Calculated properties

crystal & symmetry & system & experiment & method & formation energy from the elements [eV/atom] \\
\hline
erbium manganese molybdenum oxide Er$_{8}$Mn$_{3}$Mo$_{5}$O$_{28}$ & No. 5 & - & - & r2SCAN+U & -3.00 \\
monoclinic CuF$_{2}$ & - & - & formation enthalpy = -539 kJ/mol (298 K) & r2SCAN+rVV10 & -1.85 \\
nickel aluminum antimonide NiAlSb & No. 164 & - & - & r2SCAN+rVV10 & -0.41 \\
AgSn$_{2}$Bi$_{3}$ intermetallic & No. 44 & - & - & r2SCAN+rVV10 & 0.18 \\
hafnium aluminum silicide HfAl$_{3}$Si & No. 59 & - & - & r2SCAN & -0.33 \\
Tm5ZrMnCo9Si2 & R3m & no spin & - & r2SCAN & -0.27 \\
copper cobalt palladium sulfide Cu$_{2}$Co$_{2}$Pd$_{12}$S$_{7}$ & No. 215 & - & - & r2SCAN & -0.29 \\
MgCu$_{2}$Ag intermetallic & No. 143 & - & - & r2SCAN & -0.09 \\
yttrium gallium germanide Y$_{2}$Ga$_{3}$Ge$_{4}$ & No. 12 & no spin & - & r2SCAN & -0.48 \\
Mg11Ni2Mn7Ge10O40 & R-3m & - & - & r2SCAN+U & -2.31 \\
iron ruthenium oxide FeRuO$_{4}$ & No. 14 & - & - & r2SCAN & -1.33 \\
scandium rhodium oxide ScRh$_{3}$O$_{6}$ & No. 164 & - & - & r2SCAN & -1.40 \\